Simulation summary

PET-OMAD-S (machine-learned potential) predicts that Ga5PBi2Sb2 (space group R3m) has a formation enthalpy of -0.05 eV atom⁻¹. DFT-PBEsol predicts that tin niobate (space group C2/c, monoclinic) has a lowest zone-center optical phonon frequency (negative if imaginary) of 62.39 cm^-1, a mean high-frequency relative permittivity of 6.983 and a directionally averaged long-wavelength refractive index of 2.643. DFT (LDA) predicts that YNiAuZn (space group R3m, rhombohedral) has a lowest zone-center optical phonon frequency (negative if imaginary) of 93.93 cm^-1. DFT (r2SCAN) gives Pt6CdAg3 (space group Pm, monoclinic) a longitudinal sound velocity vl (polycrystalline) of 4.054 km s⁻¹, a transverse sound velocity vt of the polycrystalline aggregate of 1.897 km s⁻¹ and a Debye temperature from elastic constants of 252.3 K. HSE06+BSE predicts that aluminum nitride (-2.4% biaxial strain parallel to (10-10)) has a refractive index at λ = 589 nm from the Bethe–Salpeter equation of 2.209. In experiments on unstrained AlN (P63mc), the refractive index is 2.1 (infrared). DFT (r2SCAN) gives RhPdZnAl (space group P4mm, tetragonal) (under 6 GPa pressure) a N(E) within ~0.2 eV of EF of 0.276 states/eV per atom and a mean magnitude of the group velocity on the Fermi surface of 6.461 10⁵ m/s. DFT (LDA) predicts that In2Al4P3As3 (space group P3m1, trigonal) has a me* of 0.32 m0. optB88-vdW predicts that Pb2TeCl2 (space group R-3m, rhombohedral) has an elastic constant C13 of 17.39 GPa, an elastic constant C33 of 23.73 GPa, an elastic constant C44 of 14.10 GPa and a Poisson's ratio νH in the Hill approximation of 0.288.